| compound | space group | case | theory | remark | result |
|---|---|---|---|---|---|
| tetragonal BiOCl | P4/nmm | interstitial H | HSE06 | - | (1+/1−) transition level above the valence band 3.39 eV; (1+/1−) transition level below the conduction band 0.19 eV |
| cuprite Cu$_{2}$O | - | interstitial C diffusion, charge state 0 | RPA+ on r2SCAN's orbitals | In r2SCAN the search met a form with two or more host atoms on other elements' sites, 1.3 eV under the path's top; this method missed its lab check | barrier to long-range migration in 3D 1.85 eV |
| As$_{2}$Be | C2/c | hole self-trapping | r2SCAN | no self-trapped carrier was found | stabilisation energy of the self-trapped state 0.00 eV |
| tungstenite (S$_{2}$W) | P6$_{3}$/mmc | S on the W site | DD-RSH-CAM | - | zero-phonon line for hole capture in charge state -1 0.95 eV; lattice reorganization energy λ (h⁺ capture, initial q = -1) 0.04 eV; luminescence peak if a centre of charge -1 captures a hole radiatively 0.91 eV; full width at half maximum of the emission band at room temperature for hole capture at charge -1 0.10 eV |
| AgCaSb (100) surface | Pnma | outermost layer Ca, subsurface Ag | r2SCAN | The ionisation energy lies outside the usual range, so it may be wrong | specific surface energy 0.7 J/m^2 |
| W$_{0.5}$Au$_{0.5}$ | Im-3m | randomly substituted solid solution | r2SCAN | The cell didn't keep the structure that is given, since its atoms lie 0.37 Å (rms) from their sites and it was strained by 9%, so its values are those of a distorted form | mean length of the tungsten–tungsten bonds in this structure 2.74 Å; mean bond length d$_{av}$(W–Au) 2.87 Å; mean length of the gold–gold bonds in this structure 2.87 Å |
| AlN$_{2}$Ti$_{3}$ MAX phase (10-10) surface | - | outermost layer 0.5 Al (out of AlTi), subsurface Ti (out of TiN), N (out of TiN), Al$_{0.5}$Ti (out of AlTi) and TiN | r2SCAN | - | average surface stress (f$_{xx}$ + f$_{yy}$)/2 (positive in tension) 1.7 N/m |
| Au$_{2}$CsF$_{7}$ | C2/c | F monovacancy, crystallographic site 8f, atomic coordinates (0.13, 0.03, 0.05) | r2SCAN with HSE06 band edges | - | (1+/0) donor level above the valence band 1.71 eV; (1+/0) donor level below the conduction band 2.30 eV; (0/1−) acceptor level above the valence band 3.16 eV; (0/1−) acceptor level below the conduction band 0.85 eV |
| zinc-blende AlAs | F-43m | O atom occupying an As lattice site complexed with an Al monovacancy | HSE06 | v_Al can rearrange into a lower defect | binding energy of the complex (energy cost of separating the pair) for E$_{F}$ = E$_{v}$ + E$_{g}$/2 2.33 eV; binding energy of the complex (energy cost of separating the pair) for n-type limit, E$_{F}$ = E$_{c}$ 1.32 eV; binding energy of the complex (energy cost of separating the pair) for neutral defects 2.69 eV |
| brownmillerite AlCa$_{2}$MnO$_{5}$ (100) surface | - | outermost layer Ca, subsurface O | r2SCAN | - | work function 3.0 eV |
| 4H-CSi | P6$_{3}$mc | interstitial Zn diffusion, charge state 0 | r2SCAN | - | E$_{m}$ in the (0 0 1) plane 0.77 eV; 3D migration energy E$_{m}$ (upper bound) 1.27 eV |
| La3V2N6 | I4/mmm | (101) surface, ending in VN over N | r2SCAN | - | work function 3.0 eV |
| V | Pmma | (110) surface, ending in half a plane of V over V | r2SCAN | - | Δz of surface V (positive away from the slab center) -0.28 Å |
| S$_{3}$SnZr (101) surface | Pnma | outermost layer Sn, subsurface S and S | r2SCAN+rVV10 | - | Δz of surface Sn (positive away from the slab center) -0.17 Å |
| CoMn$_{2}$Sn$_{3}$ (001) surface | Cmmm | outermost layer 2 Sn, subsurface Mn$_{2}$CoSn | r2SCAN | - | work function 4.5 eV |
| S$_{7}$Sc$_{5}$ (101) surface | C2/m | outermost layer S, subsurface S, S and Sc | r2SCAN | - | average surface stress (f$_{xx}$ + f$_{yy}$)/2 (positive in tension) 1.3 N/m |